Within r²SCAN, neutral Sc on the Hf site in Sc3Hf2ZrN6 (scandium hafnium zirconium nitride) (C2/m, No. 12) (36-atom cell) is found to have an average outward breathing displacement of the defect's nearest neighbours of 0.018 Å and a maximum host-atom displacement of 0.021 Å. Within r²SCAN, a neutral Ti vacancy (next to 10 Ge) in Ti4GaGe7 (C2) (48-atom cell) is found to have an average outward breathing displacement of the defect's nearest neighbours of -0.068 Å and a maximum host-atom displacement of 0.106 Å. Neutral Au on the Rh site in intermetallic RhAu2Zn3 (P4/mmm, No. 123) (24-atom cell) was studied in r²SCAN, where its average outward breathing displacement of the defect's nearest neighbours equals 0.073 Å and its maximum host-atom displacement equals 0.081 Å. Within r²SCAN, neutral Ge on the Ti site (11-fold site) in Ti5Ge2Sb (I4/mcm, No. 140) (32-atom cell) is found to have an average outward breathing displacement of the defect's nearest neighbours of 0.019 Å and a maximum host-atom displacement of 0.162 Å. A neutral Ti vacancy in Ti2HgBr4 (C2/m) (28-atom cell) was studied in PBEsol, where its average outward breathing displacement of the defect's nearest neighbours equals -0.004 Å and its maximum host-atom displacement equals 0.360 Å. Within r²SCAN, a neutral Tl vacancy in TlGaF6 (R-3) (32-atom cell) is found to have an average outward breathing displacement of the defect's nearest neighbours of 0.099 Å and a maximum host-atom displacement of 0.126 Å. Within r²SCAN, neutral Cu on the vanadium site in intermetallic V2CuAl (P4/mmm, No. 123) (32-atom cell) is found to have an average outward breathing displacement of the defect's nearest neighbours of 0.006 Å and a maximum host-atom displacement of 0.061 Å. Within r²SCAN, a neutral Mo monovacancy (site 5 of 5) in intermetallic TaWMo5 (I4mm, No. 107) (35-atom cell) (remark: doubtful: the result may have an error that comes from the set-up or the analysis) is found to have an average outward breathing displacement of the defect's nearest neighbours of -0.026 Å. Within r²SCAN, neutral Zn on the Pt site (site 2 of 5) in intermetallic Pt12AgZn3 (P4/mmm, No. 123) (32-atom cell) is found to have an average outward breathing displacement of the defect's nearest neighbours of -0.029 Å and a maximum host-atom displacement of 0.049 Å. Within r²SCAN, a neutral Si-on-Sn antisite (site 4 of 4) in Sn4Si3Ge5 (P3m1) (36-atom cell) is found to have an average outward breathing displacement of the defect's nearest neighbours of -0.180 Å and a maximum host-atom displacement of 0.181 Å. A neutral Pt vacancy (site 2 of 2) in Fe2Pt3 (Fdd2) (30-atom cell) was studied in r²SCAN, where its average outward breathing displacement of the defect's nearest neighbours equals -0.069 Å and its maximum host-atom displacement equals 0.259 Å. Within r²SCAN, a neutral Cu monovacancy in PtCuTe4 (platinum copper telluride) (P2/m, No. 10) (48-atom cell) is found to have an average outward breathing displacement of the defect's nearest neighbours of -0.070 Å and a maximum host-atom displacement of 0.204 Å.